Computed values

KCN (R3m) / TPSS / orientationally averaged effective hole mass (harmonic average) 3.545 m_0
Fr3Rb2AgSbP (R3m) / PBEsol / orientationally averaged effective hole mass (harmonic average) 0.890 m_0
Fr4MgP2 (R-3m) / r²SCAN / orientationally averaged effective hole mass (harmonic average) 1.354 m_0 / G_Hill 4.95 GPa / VRH-averaged elastic modulus E 13.10 GPa / c11 20.35 GPa / c12 8.53 GPa
WMoSSe3 (Pm), +1.6% uniaxial strain along [010], other dimensions held / r2SCAN+D3(BJ) / orientationally averaged effective hole mass (harmonic average) 0.819 m_0 / strain energy 2.964 meV/atom / uniaxial stress σ (positive in tension) 3.091 GPa
Sr2PbH8 (C2/m) / OFR2 (remark: doubtful) / orientationally averaged effective hole mass (harmonic average) 4.612 m_0
SnMg7S6Se2 (P3m1) / HLE16 / orientationally averaged effective hole mass (harmonic average) 5.785 m_0
Pb7Se6Te (C2/m) / LDA (remark: doubtful: the gap is so narrow that the bands may be inverted) / orientationally averaged effective hole mass (harmonic average) 0.111 m_0
AlB4N5 (I-4), +1.5% uniaxial strain along [001] / GFN1-xTB (tight binding) / orientationally averaged effective hole mass (harmonic average) 0.917 m_0 / strain energy 2.133 meV/atom / uniaxial stress σ (positive in tension) 6.535 GPa
Ba2SrPbS4 (P2/m), keeping the Ba2SrCaS4 lattice / HSE06 (remark: doubtful) / orientationally averaged effective hole mass (harmonic average) 0.551 m_0
C9Fe3O9Te2 (P-1), at 0.5 GPa / HSE06 (remark: doubtful) / orientationally averaged effective hole mass (harmonic average) 3.208 m_0
In3Ga2P2As3 (Imm2) / r²SCAN / orientationally averaged effective hole mass (harmonic average) 0.113 m_0
La4PtO8 (Cmmm), at 3 GPa / HSE06 (remark: doubtful) / orientationally averaged effective hole mass (harmonic average) 4.660 m_0
C2Cl4N3P (Cmcm), +0.5% (001) biaxial strain / r2SCAN+D3(BJ) / orientationally averaged effective hole mass (harmonic average) 1.897 m_0 / strain energy 0.090 meV/atom / average in-plane normal stress (+ tensile, − compressive) 0.147 GPa
NaScRuH6 (F-43m) / PBEsol / orientationally averaged effective hole mass (harmonic average) 5.342 m_0 / G_Hill 52.47 GPa / VRH-averaged elastic modulus E 128.7 GPa / c11 152.5 GPa / c12 41.12 GPa
CdZn5SSe5 (P3m1), -1.6% [11-20] uniaxial strain / PBEsol / orientationally averaged effective hole mass (harmonic average) 0.272 m_0 / strain energy 1.440 meV/atom / uniaxial stress σ (positive in tension) -1.174 GPa
C7H8Cl2O4 (C2), at 2 GPa / HSE06+D3 (remark: doubtful: two programs disagree under rVV10) / orientationally averaged effective hole mass (harmonic average) 8.723 m_0
W3Se3S2Te (Cm), shear strain of +6.75% between the [100] and [010] directions / LDA / orientationally averaged effective hole mass (harmonic average) 0.824 m_0 / strain energy 23.52 meV/atom / shear stress σs 5.703 GPa
selenium(VI) oxide (P-42_1c), at 4 GPa / LAK (remark: doubtful) / orientationally averaged effective hole mass (harmonic average) 6.065 m_0
orthorhombic benzene (C6H6), +2.25% (010) biaxial strain / r2SCAN+rVV10 / orientationally averaged effective hole mass (harmonic average) 2.286 m_0
GaBN2 (P3m1), +2% (0001) biaxial strain / WC / orientationally averaged effective hole mass (harmonic average) 0.683 m_0
AgH2OCl (Pmma) / MGGAC (remark: doubtful) / orientationally averaged effective hole mass (harmonic average) 1.160 m_0
C20H17ClN2O4 (P1), at 4 GPa / SCAN (remark: doubtful) / orientationally averaged effective hole mass (harmonic average) 2.513 m_0
H3CdSCl3 (Pm) / r2SCAN+D3(BJ) (remark: doubtful) / orientationally averaged effective hole mass (harmonic average) 0.613 m_0
Ge5Si2 (R3m), at 6 GPa / LAK / orientationally averaged effective hole mass (harmonic average) 0.155 m_0